Computed values

With r2SCAN+SOC, we obtain for Sc5Si2Sb (space group Fmmm) a density of states within about 0.4 eV of the Fermi level of 1.100 states/eV per atom. With r2SCAN+SOC, we obtain for a neutral nitrogen vacancy in Ca<sub>2</sub>PtAuN (space group P4/mmm, No. 123) (calculated in a cell of 30 atoms) a density of states within about 0.4 eV of the Fermi level of 0.397 states/eV per atom. Calculations on indium replacing tin in Au<sub>7</sub>Ag<sub>3</sub>Sn<sub>2</sub> (space group P2/m, No. 10) (1 in every 4 substituted) with OFR2 yield a density of states within about 0.4 eV of the Fermi level of 0.347 states/eV per atom. Calculations on CaAgZn<sub>4</sub> (space group F-43m, No. 216) with LDA+SOC yield a density of states within about 0.4 eV of the Fermi level of 0.397 states/eV per atom. With hybrid DFT (HSE06), we obtain for a neutral native oxygen interstitial in tetragonal perovskite SrNbO<sub>3</sub> (space group I4/mcm, No. 140) (calculated in a cell of 30 atoms) a density of states within about 0.4 eV of the Fermi level of 0.202 states/eV per atom. With r2SCAN+D3(BJ), we obtain for a neutral Se vacancy (site 3 of 5) in ZrTi4Se10 (space group P-3m1) (45-atom cell) a density of states within about 0.4 eV of the Fermi level of 0.395 states/eV per atom. Calculations on antimony replacing tin in stannite copper manganese tin selenide (space group I-42m, No. 121) (1 in every 4 substituted) with DFT (r2SCAN) yield a density of states within about 0.4 eV of the Fermi level of 0.149 states/eV per atom, a spin polarisation near the Fermi level of 33.25 %, a net spin moment of the cell of 19.11 μB and a largest spin moment on one atom of 4.384 μB. Calculations on MoSi<sub>3</sub>C<sub>4</sub> (space group P1, No. 1) with DFT (r2SCAN) yield a density of states within about 0.4 eV of the Fermi level of 0.299 states/eV per atom.